Simulation summary

the PtSi2Zr(100) surface in Pmn2_1 (t_film = 8.2 Å) was studied in GGA-PBE, where its work function equals 4.13 eV.
Within PBE+D3(BJ), vanadium on the Mo site in MoS4W in R3m (substituted fraction x = 1/4) is found to have an a of 3.162 Å, a lattice parameter c of 35.37 Å, an average distance from the dopant site to its 6 nearest neighbors of 2.344 Å and a change in average atomic volume of -1.544 %.
CdS3Se2Zn4 in Cm was studied in PET-OMat-S (machine-learned potential), where its V/N equals 22.7 Å^3/atom.
A neutral W-on-Nb antisite in WNbSe2Te2 in P3m1 (24-atom cell) was studied in DFT-LDA (remark: doubtful), where its average DOS within approximately ±0.4 eV of the Fermi level equals 0.357 states/eV per atom.